Formula & Symmetry & System & Method & Remark & Result \\
\hline
CaNi5Al7 & Imm2 & neutral Al vacancy (next to 8 Al, 1 Ca and 5 Ni), 26-atom cell & DFT (r2SCAN) & - & average outward breathing displacement of the defect's nearest neighbours -0.007 Å; displacement d$_{max}$ of the most displaced host atom 0.193 Å \\
Lu2SnCl2 & P-3m1 & - & HSE06+D3(BJ) & - & calculated band-gap energy 0.00 eV \\
Fe$_8$Sn(001) slab & #139 & 5.3 Å thin film & DFT (LDA) & - & N(E) within ~0.2 eV of E$_F$ 1.195 states/eV per atom; degree of spin polarisation around E$_F$ -33.65 %; maximum local spin moment 2.561 μ_B \\
SnGe5Se3Te3 & Cm & - & hybrid DFT (HSE06) & - & calculated largest energy gap near the Fermi level 0.698 eV; calculated energy of the lowest unoccupied state relative to the highest occupied state 0.698 eV \\
SrRuNiO$_6$ & #149 & - & DFT (r2SCAN) & - & N(E) within ~0.4 eV of E$_F$ 0.317 states/eV per atom; degree of spin polarisation around E$_F$ 93.46 %; maximum local spin moment 1.328 μ_B \\
Ti$_3$WZn$_2$ & #123 & Hg$_{\mathrm{Zn}}$, 1 out of 8 & DFT (LDA) & doubtful: it includes the strain energy of another functional's geometry & energy of substitution 0.12 eV \\
ScZrZn2 & P4/mmm & (110) surface, 6.9 Å film & DFT (PBEsol) & - & calculated band-gap energy 0.00 eV \\
BaCoSi2 & - & (100) film, about 10 Å thick (on the ordered crystal's own axes), with La for the outermost Ba & DFT (PBEsol) & - & N(E) within ~0.2 eV of E$_F$ 0.860 states/eV per atom \\